Calculated properties

MACE-MPA-0 (machine-learned potential) predicts that ordered BeZn₀.₅Cd₀.₅S₀.₅Te₁.₅ [C2] has a bulk modulus of 54 GPa.
r2SCAN+rVV10 predicts that an iodine substitutional on selenium (site 4 of 4) in ordered W₀.₅Mo₀.₅Se₂ [R3m] (sublattice concentration 1/16) has a lattice parameter a of 3.319 Å, a length of lattice vector c of 39.81 Å, a mean dopant–neighbour distance over the 3 closest atoms of 2.798 Å and a relative change in volume per atom of 2.049 %.
HSE06 predicts that a (001) film of MgV5Ru6 (about 13 Å thick ({110} on the underlying cubic axes)) has a vacuum work function of 5.00 eV.
r2SCAN gives an arsenic substitutional on sulfur in Ag₂MnGeS₄ [I4̄] (sublattice concentration 1/16) a substitutional energy of 1.72 eV.
SOGGA gives a neutral Zr vacancy in ZrCrGe [P31m] (27-atom cell, from the pure elements) (remark: doubtful: it includes the strain energy of another functional's geometry) a formation energy E_f of 4.72 eV.
HSE06 predicts that a tin substitutional on germanium (site 1 of 2) in Ba₄Ge₂O [P2₁/m] (sublattice concentration 1/8) has a substitutional energy of -0.36 eV.
HSEsol gives a (1 0 0)-oriented surface of cadmium metastannate [Pnma] (thickness t = 11.2 Å) an E_vac − E_CBM of 4.94 eV.
r2SCAN predicts that GdAuSn [P63mc] has a near-Fermi-level density of states (DOS, window half-width ≈ 0.2 eV) of 0.163 states/eV per atom, a spin polarization near the Fermi level of 53.92 % and a largest local spin magnetic moment μ_spin of 7.098 μB.
r2SCAN predicts that Zr substituting for Y in Y4ScSe4 [I4/m] (1 in 16) has a near-Fermi-level density of states (DOS, window half-width ≈ 0.4 eV) of 0.621 states/eV per atom.
PBEsol gives sodium metathioantimonite [C2/m] an optical transition energy (median) of 3.597 eV.
r2SCAN+SOC predicts that a (1 0 0)-oriented surface of LaRu₂SiAs [I4mm] (thickness t = 8.4 Å) (remark: doubtful: it includes the strain energy of another functional's geometry) has a surface energy per unit area of 1.78 J/m².
HISS gives a (0 1 0)-oriented surface of ScRh₆Ga₅ [Cmmm] (thickness t = 6.4 Å) a near-Fermi-level density of states (DOS, window half-width ≈ 0.2 eV) of 0.362 states/eV per atom.
As measured, ZnS (P63mc) has a band gap of 3.83 eV (8H). rMS-RPBEl predicts that 8H-zinc monosulfide has a computed maximum gap around the Fermi energy of 2.581 eV and a computed energy gap between occupied and unoccupied states of 2.581 eV.
r2SCAN predicts that a neutral palladium monovacancy (9-fold site) in SrPd₃Si [P4/nmm] (40-site supercell, all Δμ = 0 relative to the elemental phases) has a formation energy E_f of 1.32 eV.
LDA gives a gold substitutional on zirconium in AlB2-type zirconium boride (sublattice concentration 1/8) a near-Fermi-level density of states (DOS, window half-width ≈ 0.4 eV) of 0.169 states/eV per atom.
r2SCAN+D3(BJ) gives Ag₃Cl₄F₂ [Imm2] a computed bandgap energy of 0.00 eV.